gaseous RuCp2; PBE0-D3(BJ); Ru-C coordination bond length, from central Ru to ligand C 2.172 Å; Knizia IAO charge on the central Ru atom 0.58 e; Q_Bader(Ru), central atom 0.61 e
gaseous TeI3, name: tellurium triiodide; ωB97M-V//ωB97X-D3(BJ); ΔE for cation relaxation from the neutral equilibrium structure -0.88 eV; change in anion energy upon geometry optimization from the neutral structure -0.85 eV
substitutional Fe on the Mo site in freestanding 2H-MoS2 monolayer; hybrid DFT (HSE06) (remark: such values missed their lab check); (+1/+2) level relative to the valence band maximum -0.55 eV; (+1/+2) level's depth below the conduction band minimum 2.78 eV; defect level ε(+2/+1) with respect to the vacuum level -6.93 eV; (0/+1) level relative to the valence band maximum 0.50 eV; (0/+1) level's depth below the conduction band minimum 1.72 eV; defect level ε(+1/0) with respect to the vacuum level -5.87 eV
copper dialuminide [I4/mcm, tetragonal], unsupported (100) film with a thickness of 2.9 nm, made, 29 atomic layers, both faces Al-terminated and cut 1.09 Å above the next Al layer, 300 K, current along [001]; DFT (r2SCAN) (remark: not checked against measurements); ballistic conductance per unit width for a Fermi level shift of -0.2 eV 32.8 G₀/nm; ballistic conductance per unit width for a Fermi level shift of -0.1 eV 32.5 G₀/nm; ballistic conductance per unit width for a Fermi level shift of +0.1 eV 31.6 G₀/nm; ballistic conductance per unit width for a Fermi level shift of +0.2 eV 32.3 G₀/nm
clean Si(100)-p(2×2) surface with asymmetric dimers, I atom (in I3Ti; bonded to Ti, and to Si of the surface; one of 2 alike) of reacted TiI4 (split into I3Ti (on Si) and I (on Si)), coverage 0.85 per nm²; r2SCAN ΔSCF on r2SCAN+rVV10 geometries (remark: its lab check passed, but had no case like this; other products may be lower); BE(I 3d5/2) relative to E_vac of the surface prior to adsorption (single-line experimental calibration) 625.05 eV
carborundum [P6_3mc, hexagonal], substitutional S on the Si site at the (5,3) triple Shockley stacking fault on the (0001) plane, 4H polytype, Zhdanov numbers counted towards the Si face, charge 0; HSE06 on r2SCAN geometries (VASP) (remark: not checked against measurements; a lower structure may be missing); segregation energy at the site closest to the fault plane (relative to the bulk cubic site, negative if bound) -0.099 eV
SnO2 (P42/mnm) with W on 3.12% of the Sn sites (8.6×10²⁰ cm⁻³), periodic array of neutral dopants, at the undoped r2SCAN lattice, no spin-orbit coupling; LAK on r2SCAN geometries (remark: not checked against measurements); mean energy of the second-lowest majority-spin W d level in the conduction band (above the valence band edge) 3.29 eV; bottom of the second-lowest majority-spin W d level in the conduction band (above the valence band edge) 3.28 eV; top of the second-lowest majority-spin W d level in the conduction band (above the valence band edge) 3.31 eV; filling of the second-lowest majority-spin W d level in the conduction band 3 %; share on W of the second-lowest majority-spin W d level in the conduction band 69 %
the aqueous cleavage of the Si-O bond of Si(NH2)2(OH)-OSiH3 (a cluster model of silicon oxynitride) by HF2⁻, 3 further explicit waters, etchant at 1 mol/L, an alternative to the lowest path found, associative path; ωB97M-V/SMD//B3LYP-D4 (remark: this method missed its lab check); ΔG‡ at 25 °C (maximum rise in G from the reactants or any prior minimum) 76.4 kJ mol⁻¹
wurtzite GaN [P63mc], As on N's site next to B on Ga's site, in its lowest form at each charge; DD-r2SCAN (remark: not checked against measurements); lowest principal value of the force dipole tensor at defect charge q = +2, Fermi level at the top of the valence band (positive when it dilates the crystal) 2.3 eV; intermediate principal double-force moment of the defect (elastic dipole, positive = expansive), charge +2, Fermi level at the top of the valence band 9.2 eV; maximum principal elastic dipole, charge +2, E_F − E_VBM = 0 (positive for expansion) 19.7 eV
cyclo[CH2CH2CH2CH2CH2CH]* on Mo(110); RPBE//rev-vdW-DF2 (remark: the same calculation in rev-vdW-DF2 missed its lab check); E_form using CH4 gas and H2 gas as references 5.52 eV
fifth transition state in the aqueous cleavage of the Si-O bond of SiF3-OB(OH)3⁻ (a cluster model of borosilicate glass) by water (helped by H3PO4), 3 further explicit waters, etchant at 1 mol/L, associative path; at this point: Si-O breaks; B3LYP-D4/C-PCM; r(Si–O_leaving) 2.992 Å; imaginary frequency magnitude 54 1/cm
amorphous In-Ga oxide (In:Ga = 1:5), O atom (bonded to 1 In and 2 Ga at 1.86 to 2.08 Å), defect-free, quenched sample 1; DFT (r2SCAN) (remark: such values missed their lab check; a learned potential made the glass); ¹⁷O quadrupole coupling constant (C_Q) 4.76 MHz; electric field gradient asymmetry parameter 0.25
N dopant at the O site of amorphous In-Zn-O with cation ratio In:Zn = 1:1, at an O site originally bonded to Zn at 1.87 Å, Zn at 1.95 Å, In at 2.03 Å, Fermi level at the conduction band minimum, against ½N2 and ½O2; hybrid DFT (HSE06) (remark: a learned potential made the glass; not checked against measurements, and a related check on crystals missed; one site in one model); ΔE_f (charge +1) 4.95 eV; ΔE_f (charge -1) 4.14 eV
the aqueous equilibrium [Co(H2O)6]²⁺ + C2H4NO2⁻ ⇌ [Co(C2H4NO2)(H2O)4]⁺ + 2 H2O, ligand, in any protonation state: glycinate; LC-ωPBE-D3(BJ)/SMD//B3LYP-D4 with no outer waters (remark: the same calculation in ωB97M-V/SMD missed its lab check; the method's mean absolute error on like measurements is 8.8 log units); log₁₀ K_bind (25 °C) 14.7
gaseous pentakis(dimethylamido)niobium (Nb(NMe2)5), Nb atom (bonded to 5 N), isolated molecule; r2SCAN ΔSCF on r2SCAN+rVV10 geometries (remark: its lab check passed, but lacked some of these elements; less sure for a transition metal in a compound); Nb 3d5/2 binding energy shift relative to Nb bonded to 5 Cl in gas-phase NbCl5 -4.56 eV; initial-state contribution to the Nb 3d5/2 core-level shift relative to Nb bonded to 5 Cl in gas-phase NbCl5 -4.06 eV; Nb 3d5/2 core-level shift minus its initial-state part, relative to Nb bonded to 5 Cl in gas-phase NbCl5 -0.50 eV
clean NiSi(010) slab (Miller indices referred to the Pnma cell with b shortest), surface Si atom (bonded to 4 Ni, and to O of the adsorbate; 0.1 Å above the adsorbate-free surface's top heavy atom) beside adsorbed atomic O, coverage 0.89 per nm²; r2SCAN+rVV10 (remark: the thin slab distorts; the surface is metastable, as it has a lower form; a bond of the surface opens); distance from Si to its nearest bonded Ni neighbour 2.28 Å; longest Si–Ni bond length 2.38 Å; r(Si_surf–O_ads) 1.71 Å
Si0.5Ge0.5(100) with Si–OH and Ge–H on every dimer, alternating sides along the dimer row, C atom (in C5H8O2; bonded to O and 2 C, and to Ge of the surface) of reacted acetylacetone (enol) (inserted into a surface Ge-Si bond), coverage 0.82 per nm²; r2SCAN ΔSCF on r2SCAN+rVV10 geometries (remark: one random arrangement of the alloy; other products may be lower); BE(C 1s) relative to E_vac of the surface prior to adsorption (single-line experimental calibration) 290.46 eV
substitution equilibrium [In(H2O)6]³⁺ + Br⁻ ⇄ [InBr(H2O)5]²⁺ + H2O in aqueous medium; ωB97M-V/SMD//B3LYP-D4 with 12 explicit outer waters (remark: this method missed its lab check; the method's mean absolute error on like measurements is 1.8 log units); log₁₀ K_bind (25 °C) 2.4; Δ_rG⦵(25 °C) -13.8 kJ mol⁻¹
polar Pca2₁ Hf0.5Zr0.5O2 containing Y on 6.25% of cation sites together with compensating O-site vacancies on 1.56% of O sites, (001) film at -3% biaxial strain, one quasi-random Hf15Zr15Y2O63 cell, uniform polarization reversal through the tetragonal structure; HSE06 on r2SCAN+rVV10 geometries; calculated band gap E_g (at the transition state) 5.19 eV
gaseous CdI2, name: cadmium diiodide; r2SCAN-D4//ωB97X-D3(BJ) (remark: not checked against measurements); adiabatic ionization energy 9.07 eV; EA_ad 1.74 eV
Zn and Nb co-doped wurtzite GaN (25% and 12.5% of cation sites, respectively), stress-free, one quasi-random Ga30Zn12Nb6N48 cell; r2SCAN+rVV10; ECN of Ga 3.9; average bond length l_av of Ga 1.946 Å; ECN of Nb 3.9; average bond length l_av of Nb 1.952 Å; ECN of Zn 3.9; average bond length l_av of Zn 2.017 Å
cleavage of the ZrCl4–C2H4 bond in gas-phase ZrCl4(C2H4); PBE0-D3(BJ)//ωB97X-D3(BJ) (remark: not checked against measurements); ΔE_diss(0 K) 0.22 eV
pair of neutral Na and Cs atoms in vacuum, lowest electronic state found; scalar-relativistic r2SCAN; HOMO energy at 1.2 Å -3.07 eV; HOMO energy at 1.3 Å -3.09 eV; HOMO energy at 1.4 Å -3.09 eV; HOMO energy at 1.5 Å -3.07 eV; HOMO energy at 1.6 Å -3.04 eV; HOMO energy at 1.8 Å -2.98 eV
beta-trisilicon tetranitride, Hf_Si defect, in its lowest form at each charge; DD-r2SCAN (remark: not checked against measurements); V_rel (q = -1, E_F = VBM) 13.6 Å^3; relaxation volume in charge state -1 with the Fermi level at the conduction band minimum 11.4 Å^3